thermal ALD of NbSi2 on Si-terminated NbSi2(10-12) from Nb(CH3O)5, then Si2Cl6, then H2, doses: 10 Pa for 2 s then 100 Pa for 10 s then 100 Pa for 10 s, with 5 s purges by a mean-field microkinetic model on r²SCAN+rVV10//rev-vdW-DF2 (worse than guessing on published processes) (remark: this model missed its lab check; growth from the precursor alone may be false; the model has no sink for the precursor's carbon, so any that stays limits growth; saturation is unsure, as dense layers rebuild the surface; no growth of NbSi2, with solid NbC favoured; that may be false, as this functional puts deposition too far uphill; not yet steady) => net growth per cycle (GPC) of Nb at 100 °C 0.0071 atoms/nm², net growth per cycle (GPC) of Si at 100 °C 0.00 atoms/nm²